compound  symmetry  case  theory  remark  migration energy along [001] [eV]  upper bound on the 3D migration barrier [eV]  highest transition-state energy among the impurity hops, referenced to the ground-state impurity–vacancy complex [eV]  binding energy of the solute–vacancy pair (positive values mean binding) [eV]
rhenium (Re)  P6₃/mmc  vacancy-assisted Co migration, on the Re sublattice, in a pair with one Re vacancy  optB86b-vdW on r2SCAN geometries  not checked against measurements  1.96  2.03  2.03  0.08